Calculated properties

monoclinic O₂Zr, tellurium substituting for oxygen, charge -1, spin 1/2, on the O site with 3 Zr at a mean 2.09 Å, about C1 symmetry, nucleus: Zr with 6 O at 2.11 to 2.26 Å and 1 Te at 2.60 Å, with the most spin by DD-PBE0 on HSE06 geometries (remark: hardly checked against measurements for such a metal; much of the isotropic part may be the PAW potential's error; the isotropic part is numerically unsure by about 3 MHz; the orbital term is left out, and may be large; the isotropic part lacks core polarization) → ⁹¹Zr isotropic hyperfine coupling constant 64.3 MHz